Compound, Space group, System, Functional, Diagonal element of the isotropic on-site force-constant matrix of Co [eV/Å²]
diamond cubic Si, Fd-3m, "interstitial Co, charge +1, 2 unpaired electrons", r2SCAN meta-GGA, 4.6